{"compound": "LiFeI4", "space_group": "P2/m", "system": "spins ferromagnetic", "method": "HSE", "maximum spin magnetic moment on a single atom [Bohr magnetons]": 3.902}
{"compound": "CdV₄O₁₀", "space_group": "Amm2, no. 38", "method": "HSE12", "maximum spin magnetic moment on a single atom [Bohr magnetons]": 0.785}
{"compound": "Mn₃CaSiGe₃O₁₂", "space_group": "R3̄, no. 148", "method": "PBEsol+SOC", "remark": "not the ground state", "maximum spin magnetic moment on a single atom [Bohr magnetons]": 4.468, "magnitude of the largest atomic orbital magnetic moment [Bohr magnetons]": 0.001}
{"compound": "CuSrTeO₆", "space_group": "P3̄1m, no. 162", "method": "HSE", "maximum spin magnetic moment on a single atom [Bohr magnetons]": 0.329}
{"compound": "CrTlOCl4", "space_group": "C2", "system": "on the lattice of MoTlOCl4", "method": "rev-vdW-DF2", "maximum spin magnetic moment on a single atom [Bohr magnetons]": 1.014}
{"compound": "KFeTa2O6", "space_group": "Fm-3m", "method": "r²SCAN+SOC", "remark": "not the ground state", "maximum spin magnetic moment on a single atom [Bohr magnetons]": 3.157, "magnitude of the largest atomic orbital magnetic moment [Bohr magnetons]": 0.077}
{"compound": "TiBrI₂", "space_group": "Ama2, no. 40", "system": "under uniaxial strain of +2% in the [010] direction", "method": "HSE06+D3(BJ)", "maximum spin magnetic moment on a single atom [Bohr magnetons]": 0.929}
{"compound": "Cu₃SeF₈", "space_group": "C222, no. 21", "method": "r²SCAN", "maximum spin magnetic moment on a single atom [Bohr magnetons]": 0.360}
{"compound": "AlPrH₆", "space_group": "R3̄m, no. 166", "method": "PBEsol+SOC", "maximum spin magnetic moment on a single atom [Bohr magnetons]": 1.824, "magnitude of the largest atomic orbital magnetic moment [Bohr magnetons]": 1.463}
{"compound": "copper(II) hexafluorozirconate (CuZrF₆)", "space_group": "P1̄, no. 2", "method": "r²SCAN", "maximum spin magnetic moment on a single atom [Bohr magnetons]": 0.813}
{"compound": "RuCrP", "space_group": "Pnma, no. 62", "system": "external pressure of 2.5 GPa", "method": "GGA-PBEsol", "maximum spin magnetic moment on a single atom [Bohr magnetons]": 2.289, "median photon energy of the optical transitions [eV]": 1.438}
{"compound": "Mn2RuC6As6", "space_group": "P-31m", "method": "mTASK", "remark": "not the ground state", "maximum spin magnetic moment on a single atom [Bohr magnetons]": 4.404}
{"compound": "CaMn2O5", "space_group": "Pmmn", "system": "+2% uniaxial strain along [001]", "method": "GGA-PBEsol", "maximum spin magnetic moment on a single atom [Bohr magnetons]": 2.131, "E(ε) − E(0) [meV per atom]": 0.358, "longitudinal stress in uniaxial tension (+) or compression (−) [GPa]": 0.561}
{"compound": "ordered Hf₀.₈Zr₀.₂Mn", "space_group": "P4/mmm, no. 123", "method": "r²SCAN", "maximum spin magnetic moment on a single atom [Bohr magnetons]": 3.475}
{"compound": "CuLiCl₃", "space_group": "Cmc2₁, no. 36", "method": "r²SCAN+D3(BJ)", "maximum spin magnetic moment on a single atom [Bohr magnetons]": 0.567}
{"compound": "Ni₃CoSe₄", "space_group": "P4̄3m, no. 215", "system": "ε_biax = -0.5% in the (110) plane", "method": "HSE", "remark": "doubtful", "maximum spin magnetic moment on a single atom [Bohr magnetons]": 2.184}
{"compound": "Pd₅Pt₂Co", "space_group": "I4/mmm, no. 139", "method": "r²SCAN", "maximum spin magnetic moment on a single atom [Bohr magnetons]": 2.349}
{"compound": "NiAgI₄", "space_group": "C2, no. 5", "method": "GGA-PBEsol", "maximum spin magnetic moment on a single atom [Bohr magnetons]": 1.114}
{"compound": "GdNbO4", "space_group": "I41/a", "system": "+2.4% biaxial strain in the (001) plane, other dimensions held", "method": "GGA-PBEsol", "maximum spin magnetic moment on a single atom [Bohr magnetons]": 6.788, "E(ε) − E(0) [meV per atom]": 14.37, "mean biaxial stress (tension positive) [GPa]": 7.644}
{"compound": "VLuPO", "space_group": "Pmma, no. 51", "method": "GGA-PBEsol", "maximum spin magnetic moment on a single atom [Bohr magnetons]": 1.651}
{"compound": "Tl2MnGeTe4", "space_group": "I-42m", "method": "LDA", "maximum spin magnetic moment on a single atom [Bohr magnetons]": 4.624}
{"compound": "Fe₂HfO", "space_group": "Cmmm, no. 65", "system": "moments aligned ↑↑↓", "method": "HSE", "maximum spin magnetic moment on a single atom [Bohr magnetons]": 3.128}
{"compound": "MnAl2TiO6", "space_group": "R3", "method": "AM05", "remark": "not the ground state", "maximum spin magnetic moment on a single atom [Bohr magnetons]": 4.438}
{"compound": "FeHgO", "space_group": "C2/m", "system": "spins alternating (010) planes", "method": "r²SCAN", "maximum spin magnetic moment on a single atom [Bohr magnetons]": 3.424}